## antimony selenide (Sb2Se3) in R-3c, (0001) facet, top layer Sb, then 3 Se
r2SCAN+rVV10 results
direction-averaged surface stress (tensile positive): 0.1 N/m

## RuYO3 in Pnma, (001) facet, top layer 2 O, then O
r²SCAN results
direction-averaged surface stress (tensile positive): 2.0 N/m

## Cu3Y5 in P4/mmm, (100) facet, top layer a half-occupied layer of Y2Cu2, then Y3Cu
r²SCAN results
direction-averaged surface stress (tensile positive): 0.0 N/m

## Nb2O3 in R-3, (21-34) surface, ending in Nb2O3 over Nb2O3
r²SCAN results
direction-averaged surface stress (tensile positive): 2.0 N/m

## BaCuSi in P213, (100) surface, ending in Si over Ba
r²SCAN results
direction-averaged surface stress (tensile positive): 0.5 N/m

## GaAg2PdY4 in R-3m, (10-11) facet, top layer a half-occupied layer of Pd, then Y
r²SCAN results
direction-averaged surface stress (tensile positive): 0.6 N/m

## La6PS5 in C2/m, (010) facet, top layer La2S2, then La2PS
r2SCAN+rVV10 results
direction-averaged surface stress (tensile positive): 1.0 N/m

## Hf6C5O in C2/m, (10-1) facet, top layer Hf6C5O, then Hf6C5O
r²SCAN results
direction-averaged surface stress (tensile positive): 2.8 N/m

## Cu2BaSi in R-3m, (10-14) facet, top layer Cu, then BaSi
r²SCAN results
direction-averaged surface stress (tensile positive): 0.6 N/m

## Ni2CaGe2 in I4/mmm, (101) facet, top layer a half-occupied layer of Ca, then Ni
r²SCAN results
direction-averaged surface stress (tensile positive): 0.5 N/m

## CuLaTeS in P21/c, (11-1) facet, top layer Te, then Cu
r²SCAN results
direction-averaged surface stress (tensile positive): 0.4 N/m

## Mn3CrS6 in R-3, (11-26) surface, ending in 2 S over S
r²SCAN results
direction-averaged surface stress (tensile positive): 1.4 N/m